DFT results

Nb₃N₂ (R3̄c) was studied in r2SCAN, where its magnetic moment equals 0.0 μ_B/atom.
Within r2SCAN, Ti₇Sn₃H₂ (Cmmm) is found to have a K0 of 114 GPa.
Within r2SCAN, Mn₂V₃O₈ (P6₃mc) is found to have a largest site-resolved magnetic moment of 3.87 μB, a net magnetization of 0.00 T and a min(E_non-FM) − EFM of -23 meV per magnetic atom.
PtTi₃N₂ (P6₃/mmc) was studied in r2SCAN, where its E_f equals -1.6 eV atom⁻¹.
Na₂PtTe₂ (Cmc2₁) was studied in HSE06, where its computed Eg (direct) equals 2.05 eV and its computed E_gap with SO coupling equals 1.36 eV.
Mg₅O₄(OH)₂ (R3̄m) was studied in r²SCAN+rVV10, where its E_f equals -2.6 eV atom⁻¹.
Within r2SCAN, the (0001) Ta₄GaC₃ surface (P6₃/mmc) is found to have a specific surface energy of 2.4 J/m2.
Within r2SCAN, potassium scandium pyrophosphate (P2₁/c) is found to have an E_f of -2.9 eV atom⁻¹.
Within r2SCAN, ScGa₃S₆ (R3) is found to have a calculated density of 3.90 g/cm³, an energy above the lowest-energy combination of other phases of 176 meV per atom and a cohesive energy of the solid of 4.01 eV atom⁻¹.
CuNbTe2 (P21/m) was studied in r²SCAN+rVV10, where its magnetic moment equals 0.0 μ_B/atom.
YNiAl (P6̄2m) was studied in r2SCAN, where its shear modulus G equals 38 GPa and its elastic modulus (E) equals 100 GPa.
Within r2SCAN, Sc₄Ga₂O₉ (P2₁/c) is found to have an ε_elec from r2SCAN of 4.10.
Na₃InZrSiO₄(PO₄)₂ (Cc) was studied in r2SCAN, where its shear modulus G equals 47 GPa and its elastic modulus (E) equals 119 GPa.
Within r²SCAN+U+rVV10, Ni₂V₄O₉ (C2/c) is found to have a mean atomic volume of 10 A^3/atom.
the (100) Mn₃Al surface (I4/mmm) was studied in r2SCAN, where its workfunction equals 4.5 eV.
Within PBEsol, rock-salt ZrN (Fm-3m) is found to have a K0 of 271 GPa. In the lab, it shows a bulk modulus of 248 GPa.
Within r2SCAN, C14 TaFe₂ is found to have a magnetic moment of 1.4 μ_B/atom.
FeRh₄Ga₅ (P4/mmm) was studied in r2SCAN, where its computed band gap Eg equals 0.0 eV.
Within r2SCAN, NaGaSi₂O₆ clinopyroxene is found to have a shear modulus G of 75 GPa and an elastic modulus (E) of 188 GPa.
NiAs-type titanium(II) sulfide was studied in PBEsol, where its E_f equals -1.6 eV atom⁻¹. In the lab, TiS (P63/mmc) shows a formation enthalpy of -271.96 kJ/mol (NiAs type, 298 K).
Ti₆Fe₇Al₁₆ (Fm3̄m) was studied in PBEsol+DMFT at 600 K with a fixed double counting, paramagnetic, where its charge gap of the paramagnetic DMFT solution equals 0.0 eV, its DMFT quasiparticle mass enhancement m*/mb equals 1.57, its Sommerfeld coefficient γ per formula unit from DMFT equals 129.3 mJ/(mol K²), its largest DMFT instantaneous local moment m_inst along the spin quantisation axis equals 1.79 μB and its maximum persistent local moment μ_loc (one Cartesian component, paramagnetic DMFT) equals 0.62 μB.
geikielite (magnesium metatitanate) (R3̄) was studied in G0W0 from r²SCAN, where its computed difference between the direct and fundamental G0W0 band gaps without excitonic effects equals 0.02 eV.
Within r2SCAN, CrMn₃ (Cm) is found to have a magnetic moment of 1.2 μ_B/atom.
HgCdSeS (Cc) was studied in r²SCAN+rVV10, where its E_f equals -0.5 eV atom⁻¹.